Computed values

Compound	Space group	Method	Remark	Harmonic mean of the directional hole effective masses [m_e]
InB7N8	Amm2	PBE+D3(BJ)	doubtful	1.054